Calculated properties

DD-r2SCAN gives the (Be_C + Be_C) complex in C in Fd-3m (lowest formation energy configuration for each q) a transition level above valence band (-1/-2) of 1.89 eV, a pressure coefficient of the transition level's height above the valence band (-1/-2) of 5 meV/GPa and a pressure coefficient of the transition level's depth below the conduction band (-1/-2) of 1 meV/GPa. r²SCAN predicts that a Ga atom (bonded to 5 O; to 4 O without the defect; 3.48 Å from the defect) at interstitial H (charge -1; as H on metal; nearest metals Zn at 1.6 Å, In at 1.9 Å, Zn at 2.5 Å, Ga at 3.5 Å and Ga at 3.5 Å) in amorphous InGaZnO4 (remark: such values missed their lab check; a learned potential made the glass; usually not the lowest form at this charge) has a quadrupole coupling C_Q of ⁷¹Ga of -12.7 MHz and a field-gradient asymmetry η of 0.83. r²SCAN predicts that the point defect C_O in ZnO (remark: the spin is unsure; this charge state isn't settled) has a local moment on the C atom (charge +3, in its PAW sphere) of 0.24 μB. HSE predicts that a Si atom (bonded to 3 O at 1.62 to 1.64 Å and 1 Si at 2.32 Å; 1.4 Å from the defect's centre; 6.7 Å into the amorphous SiO2 from the other interface) at an O vacancy (charge 0; 6.2 Å into the amorphous SiO2 from the interface) in a stack of monoclinic HfO2(001) on amorphous SiO2 (remark: one small model of the interface) has an intrinsic-atomic-orbital (IAO) charge of Si (ground state) of 1.37 e. rev-vdW-DF2 gives an ordered monolayer of the phosphonic acid C12H24F3O3P (R-PO(OH)2 → RPO3H* + H*, R = 12,12,12-trifluorododecyl, H* on a surface anion) on bare rutile TiO2(110) (3.92 molecules per nm², 3 per cell) (remark: this kind of calculation missed its lab check; sensitive to the slab's thickness; such tilts were far too large; not every molecule is bonded to the surface; protons moved, so the layer isn't quite the equation's product) a mean tilt of the tails from the surface normal of 41.3 degrees. r²SCAN predicts that an O atom (bonded to 2 In and 1 Zn at 1.92 to 2.11 Å) in amorphous In-Zn-O with In:Zn = 1:1 (quenched structure 5, no defects) (remark: such values missed their lab check; a learned potential made the glass) has a quadrupole coupling C_Q of ¹⁷O of 3.29 MHz and a field-gradient asymmetry η of 0.42. HSE06 on r2SCAN geometries predicts that a Zn atom (bonded to 4 O at 1.94 to 2.13 Å) (the lower in coupling of 2 such) in amorphous Ga-Zn-O with Ga:Zn = 1:5 (quenched structure 3, no defects) (remark: such values missed their lab check; a learned potential made the glass) has a quadrupole coupling C_Q of ⁶⁷Zn of 28.7 MHz. r2SCAN ΔSCF predicts that an O atom (neighbours Ga at 1.87 Å (which has 5 O), Zn at 1.93 Å (4 O), Zn at 2.00 Å (3 O); 3.2 Å from the defect) at an O vacancy (charge 0; the missing O was bonded to 1 Ga and 3 Zn; nearest metals Zn at 1.6 Å, Zn at 1.6 Å, Zn at 1.9 Å, Ga at 2.2 Å and Ga at 3.2 Å) in amorphous Ga-Zn-O with Ga:Zn = 1:1 (remark: not checked against measurements; a learned potential made the glass) has a core-level O 1s binding-energy shift (relative to its element's mean in the defect-free film) of -0.56 eV. HSE predicts that threefold-coordinated Ge atom bonded to two Ge and one O, close to the Al2O3/Ge(001) interface (0.3 Å into the Ge from interface 2, the lower (001) face of Ge against Al2O3, total charge 0, reaction: Ge-H + H′2 → Ge-H′ + HH′) (remark: one path at one site in one model; more than one step, with one saddle converged; not checked against measurements) has an energy of the transition state relative to the neutral passivated site alone and H2 in the gas of 2.15 eV. harmonic transition-state theory on rev-vdW-DF2 gives the reaction Ru(cymene)(chd)* + O* → Ru(cyclo[C(C(CH3)2)CHCHC(CH3)CHCH])(chd)* + OH* on Ru(0001) precovered with 5.0 O per nm² (1.59 nm² cell, chd: 1,3-cyclohexadiene, cymene: p-cymene) (remark: this method missed its lab check on clean surfaces' barriers; may be too fast, as any rise to the separated fragments isn't counted) a log10 of the forward rate constant in s⁻¹ (200 °C, per site at unit coverages) of -2.8, a log10 of the forward rate constant in s⁻¹ (300 °C, per site at unit coverages) of 0.1 and a log10 of the forward rate constant in s⁻¹ (400 °C, per site at unit coverages) of 2.1. ωB97M-V//ωB97X-D3(BJ) gives the gas-phase dissociative electron attachment e⁻ + B(NH2)(NHtBu)2 → B(NH2)(NHtBu) + NHtBu⁻ (remark: not checked against measurements) a thermochemical threshold energy at 0 K of 4.30 eV. r2SCAN+rVV10 gives the etch step *YF2 + HF(g) → *YF2-F + H (on 1 O) (HF splitting its H-F bond) on fluorinated (111) surface of bixbyite Y2O3 (9.3 F per nm²) (one Y whose initial neighbour distances are O 2.20, O 2.22, O 2.28, O 2.33, F 2.29, F 2.38 Å, in a 1.94 nm² cell) (remark: the surface has many forms, and lower ones may exist) a change in the cell's outward dipole (with the products adsorbed, from the surface before the step) of -0.35 e Å. HSE gives the (In_Sn + In_Sn) complex in tetragonal rutile SnO2 (charge -1, spin 1/2, about Cs symmetry, nucleus: Sn with 6 O at 2.03 to 2.09 Å, 3.71 Å from the atom with the most spin) a net spin on the atom (in its Voronoi cell) of 0.000 electrons. RPBE//rev-vdW-DF2 predicts that the copper–ligand dissociation step Cu(CH3CH(CH3)NC(CH3)NC(CH3)CH3)* → Cu* + CH3CH(CH3)NC(CH3)NC(CH3)CH3* on the Al/Cu-terminated θ-CuAl2(101) slab (remark: this method puts whole depositions too far uphill) has a reaction energy (each species adsorbed separately) of -0.12 eV. PBE0-D3(BJ)//ωB97X-D3(BJ) gives the product complex of the gas-phase protolysis Nb((CH3)3CN)(N(CH3)2)3 + CH3CH(CH3)OH → Nb(CH3CH(CH3)O)((CH3)3CN)(N(CH3)2)2 + HN(CH3)2 (2S+1 = 1) (remark: not checked against measurements) an enthalpy at 298 K relative to the separated reactants of -104.8 kJ/mol. transition-state theory on rev-vdW-DF2//r2SCAN+rVV10 predicts that the reaction SiH2(g) + CH3* → CH2(SiH3)* (insertion in a surface bond) at a surface Si atom on otherwise H-covered 2×1 surface of 3C-SiC(001) (neighbouring Si atom carrying H, lateral cell area 1.52 nm²) (remark: not checked against measurements; a structure isn't fully relaxed) has a log10 of the rate of crossing the barrier in s⁻¹ (from the gas at 1 Torr, per free site, 1100 °C) of 1.5, a log10 of the rate of crossing the barrier in s⁻¹ (from the gas at 1 Torr, per free site, 1350 °C) of 1.7 and a log10 of the rate of crossing the barrier in s⁻¹ (from the gas at 1 Torr, per free site, 1600 °C) of 2.0. GGA-PBEsol predicts that the band of the Si-O stretch of O bonded to Mo and Si (mixed with the Si-O stretch of OH bonded to Si; 2 modes per cell) at the reacting site after the step O-H* + (O)2MoCl3* → (O)3MoCl2* + HCl (earlier: MoCl5 binds at O-H and loses Cl as HCl, then the grafted group loses Cl as HCl to another O-H) on amorphous SiO2 with 4.1 OH per nm² (1.5 nm² cell) (remark: not checked against measurements; one small patch, and a learned potential made the glass; the product may have lower forms) has an infrared intensity (per cell, field normal to the surface) of 78 km/mol. HSE06 on r2SCAN geometries gives an O atom (bonded to 3 Ga; 3.38 Å from the defect) at interstitial H (charge -1; as H on metal; nearest metals Ga at 1.6 Å, Ga at 1.8 Å, Ga at 2.9 Å, Ga at 3.1 Å and In at 3.2 Å) in amorphous In-Ga-O with In:Ga = 1:2 (remark: such values missed their lab check; a learned potential made the glass; usually not the lowest form at this charge; includes a lasting rearrangement of the glass) a quadrupole coupling C_Q of ¹⁷O of 6.37 MHz. one-shot HSE06 on r2SCAN+rVV10 orbitals and geometries predicts that a slab model of the antipolar orthorhombic Pbca HfO2 (210) surface (free-standing, 8 cation layers) (indexed in a 10.0 × 5.2 × 5.0 Å basis, double-sided H2O adsorption, 6 per side per 73 Å² cell) (remark: not checked against measurements; sensitive to the arrangement of H; the k-mesh can miss a band edge) has an ionisation energy (mean of both faces) of 7.12 eV, an electron affinity (mean of both faces) of 0.87 eV and a calculated band gap (counting any surface states) of 6.2 eV. TASK gives dangling bond on a Ge atom bonded to three Ge, with added F, near the interface of nitrided GeO2 on Ge(001) (Ge side of interface 2, d = 0.9 Å) (remark: one site in one model; one charge is only metastable; a lower structure may be missing; the same calculation in HSE06 missed its lab check) a transition level above valence band of Ge (0/-2) of 1.65 eV. r2SCAN-D4/SMD//B3LYP-D4 predicts that HF etching of the Si–O bond of Si(CH3)2–O in the cyclic cluster Si(CH3)2O(SiH2O) modelling a low-k organosilicate, in aqueous solution (explicit solvation by 3 further H2O, 1 mol dm⁻³ etchant, by an associative mechanism) (remark: this method missed its lab check) has a Gibbs energy of the reactant complex relative to the separated reactants (25 °C) of 26.4 kJ/mol and a Gibbs energy of the product complex relative to the separated reactants (25 °C) of -94.5 kJ/mol. RPBE//rev-vdW-DF2 gives the reaction SiHOCH3* → SiOCH3* + H* on Si-terminated ZrSi2(021) (axes c < a < b) (remark: not checked against measurements) a reaction energy (each species adsorbed separately) of -0.90 eV. r2SCAN+rVV10 predicts that a Mo atom (in F4Mo; bonded to 4 F, and to Al of the surface) of reacted MoF6 (split into F4Mo (on Al) and 2 × F (on Al)) on clean Al(111) (θ = 0.91 nm⁻²) (remark: other products may be lower) has a shortest bond length Mo-F of 1.85 Å, a longest bond length Mo-F of 2.10 Å, a bond length Mo-Al (to the surface) of 2.46 Å and a height above the adsorbate-free surface's top heavy atom of 2.1 Å. r²SCAN gives a Zn atom (bonded to 4 O; 3.83 Å from the defect) at an O vacancy (charge 0; the missing O was bonded to 2 Ga and 2 Zn; nearest metals Ga at 1.5 Å, Zn at 1.5 Å, Ga at 1.9 Å, Zn at 2.9 Å and Ga at 3.5 Å) in amorphous Ga-Zn oxide (Ga:Zn = 1:2) (remark: such values missed their lab check; a learned potential made the glass) a quadrupole coupling C_Q of ⁶⁷Zn of 16.6 MHz and a field-gradient asymmetry η of 0.71. rev-vdW-DF2 on r2SCAN+rVV10 geometries predicts that one Y atom on free-standing monolayer 1H-MoTe2 with O in place of one Te of the upper face (remark: not checked against measurements; assumes that the spin changes freely; at its deepest site the atom has taken the place of one Mo, which it pushed off) has a barrier to pass through the sheet from its deepest site of 2.94 eV. r2SCAN on r2SCAN+rVV10 geometries predicts that an O atom (in Cl2OW; bonded to W, and to Rh of the surface) of reacted WOCl4 (split into Cl2OW (on Rh) and 2 × Cl (on Rh)) on clean Rh(111) (θ = 1.01 nm⁻²) (remark: other products may be lower) has a Bader charge of O (ground state) of -0.87 e, a Bader charge of O (with the core hole, counting its charge) of -0.62 e and an adsorbate's gain of Bader electrons with the core hole (which overstates the charge transfer) of 0.89. HSE gives the (Ca_Ga + Cd_Ga) complex in GaN (charge +1, spin 3/2, about C1 symmetry, nucleus: N with 2 Ga at 1.91 Å, 1 Cd at 2.16 Å and 1 Ca at 2.25 Å, 3.83 Å from the atom with the most spin) (remark: a state with opposed spins is lower; the ground state is unsure) a principal ¹⁴N hyperfine value (smallest in size) of -3.07 MHz, a principal ¹⁴N hyperfine value (middle in size) of -4.14 MHz, a principal ¹⁴N hyperfine value (largest in size) of 28.2 MHz and a core-polarization part of the isotropic ¹⁴N hyperfine coupling of -11.3 MHz. RPBE on r2SCAN geometries predicts that the recoil ejection of NH2 from the surface of AlN(10-10), with one NH2 on each top Al and one H on each top N (kick along the outward normal to the group NH2 as a whole, which has 1 N-Al bond to the surface and whose N lies 0.77 Å below the highest atom, 0.93 nm² cell at 0 K) (remark: not checked against measurements) has a frozen-atom removal energy (to take neutral NH2 far away with every atom frozen) of 4.23 eV. HSE06 ΔSCF on r2SCAN+rVV10 geometries predicts that an F atom (bonded to Ge of the surface; accepting an H bond from O) of reacted XeF2 (split into Xe (with no bond to the surface), F (on Ge) and F (on Si)) on Si0.5Ge0.5(100) with all dimers as OH–Si–Ge–H, alternating in orientation along the row (θ = 0.82 nm⁻²) (remark: its lab check passed, but had no case like this; one random arrangement of the alloy; other products may be lower) has a core-level F 1s binding energy (from the vacuum level of the adsorbate-free surface, calibrated to one measured line) of 688.87 eV. HSE predicts that interstitial-type H defect near the boundary of non-crystalline ZrO2 on non-crystalline Al2O3 (d = 0.3 Å from interface 2 into a-Al2O3, bonding: 1 O (q = +1), 2 Zr (q = -1)) (remark: one site in one model; the H stays a proton, with its electrons on the stack's own atoms; this method missed its lab check) has an effective correlation energy U (charge 0) of -2.29 eV. PW6B95-D3(BJ) on a saddle from the learned potential OrbMol-v2 predicts that the gas-phase ligand exchange MoO2(C2H5)Br + Zn(C2H5)2 → MoO2(C2H5)2 + Zn(C2H5)Br (remark: not checked against measurements; DFT didn't confirm this saddle) has a transition-state electronic energy relative to the separated reactants (singlet path) of -33.8 kJ/mol. LAK on r2SCAN geometries gives a Ga atom (bonded to 4 O; 3.14 Å from the defect) at an O vacancy holding one H (charge -1; as H on metal; the missing O was bonded to 2 In, 1 Ga and 1 Zn; nearest metals Ga at 1.6 Å, In at 2.1 Å, In at 2.2 Å, Zn at 2.9 Å and Zn at 3.0 Å) in amorphous 3:2:1 indium-gallium-zinc oxide (remark: such values missed their lab check; a learned potential made the glass; it may ionize in a larger cell; metals trap two of the electrons, and in HSE06 such forms are almost never as stable as charge +1) a quadrupole coupling C_Q of ⁷¹Ga of 15.2 MHz.